Simulation summary

Calculations on zinc tantalum oxide (ZnTa2O6) (Imm2, #44) with r2SCAN yield a Raman shift Δν̃ of the most intense peak of 287 1/cm, a percentage contribution of the strongest mode to the total integrated Raman intensity of 14, a Raman efficiency of the strongest peak of 160 ×10⁻⁹ per cm per sr, a total Raman scattering efficiency of 1100 ×10⁻⁹ per cm per sr and an average electronic dielectric constant of 5.10.
With r2SCAN, we obtain for Mg5CdO6 (C2/m) a Raman shift Δν̃ of the most intense peak of 589 1/cm, a percentage contribution of the strongest mode to the total integrated Raman intensity of 37, a Raman efficiency of the strongest peak of 18 ×10⁻⁹ per cm per sr, a total Raman scattering efficiency of 48 ×10⁻⁹ per cm per sr and an average electronic dielectric constant of 3.35.
Calculations on In2TeSe2 (I41md, #109) with r2SCAN+rVV10 and r2SCAN yield a Raman shift Δν̃ of the most intense peak of 147 1/cm, a percentage contribution of the strongest mode to the total integrated Raman intensity of 71, a Raman efficiency of the strongest peak of 3800 ×10⁻⁹ per cm per sr, a total Raman scattering efficiency of 5400 ×10⁻⁹ per cm per sr and an average electronic dielectric constant of 5.95.
Calculations on thallium titanium oxide (Tl2TiO3) (Pnma, #62) with r2SCAN yield a Raman shift Δν̃ of the most intense peak of 783 1/cm, a percentage contribution of the strongest mode to the total integrated Raman intensity of 20, a Raman efficiency of the strongest peak of 440 ×10⁻⁹ per cm per sr, a total Raman scattering efficiency of 2200 ×10⁻⁹ per cm per sr and an average electronic dielectric constant of 5.13.
Calculations on SrPt(BO3)2 (R-3, #148) with r2SCAN yield a Raman shift Δν̃ of the most intense peak of 659 1/cm, a percentage contribution of the strongest mode to the total integrated Raman intensity of 42, a Raman efficiency of the strongest peak of 870 ×10⁻⁹ per cm per sr, a total Raman scattering efficiency of 2100 ×10⁻⁹ per cm per sr and an average electronic dielectric constant of 4.10.
With r2SCAN, we obtain for strontium beryllium oxide (SrBe3O4) (P-62c, #190) a Raman shift Δν̃ of the most intense peak of 820 1/cm, a percentage contribution of the strongest mode to the total integrated Raman intensity of 24, a Raman efficiency of the strongest peak of 9.5 ×10⁻⁹ per cm per sr, a total Raman scattering efficiency of 40 ×10⁻⁹ per cm per sr and an average electronic dielectric constant of 2.98.
Calculations on barium tin fluoride (BaSnF6) (R-3, #148) with r2SCAN yield a Raman shift Δν̃ of the most intense peak of 575 1/cm, a percentage contribution of the strongest mode to the total integrated Raman intensity of 55, a Raman efficiency of the strongest peak of 60 ×10⁻⁹ per cm per sr, a total Raman scattering efficiency of 110 ×10⁻⁹ per cm per sr and an average electronic dielectric constant of 2.33.
With r2SCAN, we obtain for silver indium gallium sulfide (Ag2InGaS4) (I-4, #82) a Raman shift Δν̃ of the most intense peak of 279 1/cm, a percentage contribution of the strongest mode to the total integrated Raman intensity of 63, a Raman efficiency of the strongest peak of 4600 ×10⁻⁹ per cm per sr, a total Raman scattering efficiency of 7400 ×10⁻⁹ per cm per sr and an average electronic dielectric constant of 6.39.
Calculations on barium bismuth tin sulfide (BaBi2SnS6) (R3, #146) with r2SCAN+rVV10 and r2SCAN yield a Raman shift Δν̃ of the most intense peak of 53 1/cm, a percentage contribution of the strongest mode to the total integrated Raman intensity of 16, a Raman efficiency of the strongest peak of 5300 ×10⁻⁹ per cm per sr, a total Raman scattering efficiency of 34000 ×10⁻⁹ per cm per sr and an average electronic dielectric constant of 9.43.
With r2SCAN, we obtain for erbium gallium sulfide (Er3GaS6) (Cmc21, #36) a Raman shift Δν̃ of the most intense peak of 255 1/cm, a percentage contribution of the strongest mode to the total integrated Raman intensity of 9, a Raman efficiency of the strongest peak of 170 ×10⁻⁹ per cm per sr, a total Raman scattering efficiency of 1800 ×10⁻⁹ per cm per sr and an average electronic dielectric constant of 6.02.
With r2SCAN, we obtain for Zr2(AsO4)2(SO4) (Cc, #9) a Raman shift Δν̃ of the most intense peak of 841 1/cm, a percentage contribution of the strongest mode to the total integrated Raman intensity of 6, a Raman efficiency of the strongest peak of 28 ×10⁻⁹ per cm per sr, a total Raman scattering efficiency of 440 ×10⁻⁹ per cm per sr and an average electronic dielectric constant of 2.86.
With r2SCAN, we obtain for CaAl2SiO6 (Cc, #9) a Raman shift Δν̃ of the most intense peak of 666 1/cm, a percentage contribution of the strongest mode to the total integrated Raman intensity of 24, a Raman efficiency of the strongest peak of 15 ×10⁻⁹ per cm per sr, a total Raman scattering efficiency of 63 ×10⁻⁹ per cm per sr and an average electronic dielectric constant of 3.00.